Task: estimate the r2SCAN meta-GGA result for PdAuAgBi (R-3m) (at 10 GPa).
Answer: D(E) averaged from about 0.2 eV below to about 0.2 eV above E_F 0.268 states/eV per atom

Task: estimate the PET-OMAD-S+D3(BJ) (machine-learned potential) result for rhombohedral lithium tantalum sulfide (LiTaS₃) (R3c, No. 161).
Answer: formation energy from the elements -1.11 eV/atom

Q: What does r2SCAN meta-GGA give for Ge8S2Se5Te (Pm) (-1% uniaxial strain along [100])?
A: The electron effective mass is 0.26 m_0.

Task: estimate the DFT (PBEsol) result for anatase titanium(IV) oxide (I4₁/amd, No. 141) (uniaxially strained by -0.5% along [110]).
Answer: strain energy per atom 0.144 meV atom⁻¹ and applied uniaxial stress (σ > 0 for tension) -0.812 GPa